Calculations on Ba1 O3 Sn2 (No. 34) with HSE06 yield a theoretical E<sub>g</sub> of 1.24 eV.
Calculations on Ba1 Cu2 O4 (No. 88) with GW (G0W0@r²SCAN) yield a theoretical E<sub>g</sub> of 1.87 eV.
Calculations on C<sub>4</sub>H<sub>14</sub>CuK<sub>2</sub>N<sub>6</sub>O<sub>8</sub> (No. 14) with HSE06 yield a theoretical E<sub>g</sub> of 4.26 eV.
With HSE06, we obtain for FeNi (I41/amd) a theoretical E<sub>g</sub> of 0.00 eV.
Calculations on Cs1 F8 H2 W1 (No. 2) with r²SCAN+U yield a theoretical E<sub>g</sub> of 2.07 eV.
With r2SCAN, we obtain for F6 Pd1 Zn2 (No. 162) a theoretical E<sub>g</sub> of 2.32 eV.
With HSE06, we obtain for Ga2 O6 Si1 Sr1 (No. 15) a theoretical E<sub>g</sub> of 4.83 eV.
Calculations on Ca3 Mn1 N4 (No. 62) with HSE06 yield a theoretical E<sub>g</sub> of 0.84 eV.
Calculations on Ca1 Ge2 Mg3 (No. 12) with HSE06 yield a theoretical E<sub>g</sub> of 0.00 eV.
Calculations on Au8 Ge1 Sb2 (No. 12) with r2SCAN yield a theoretical E<sub>g</sub> of 0.00 eV.
Calculations on C<sub>2</sub>H<sub>6</sub>NI<sub>2</sub> (No. 2) with r²SCAN+rVV10 yield a theoretical E<sub>g</sub> of 1.93 eV.
With HSE06, we obtain for Br1 I2 Rb1 Sr1 (No. 123) a theoretical E<sub>g</sub> of 4.45 eV.
Calculations on Ba5ZnGa2 (I4/mcm) with r2SCAN yield a theoretical E<sub>g</sub> of 0.00 eV.
With HSE06, we obtain for C<sub>12</sub>H<sub>9</sub>BrN<sub>2</sub> (No. 2) a theoretical E<sub>g</sub> of 2.07 eV.
Calculations on Ba1 Cr2 O14 P4 (No. 2) with HSE06 yield a theoretical E<sub>g</sub> of 5.16 eV.
Calculations on Ca1 N1 Rh1 (No. 131) with HSE06 yield a theoretical E<sub>g</sub> of 0.00 eV.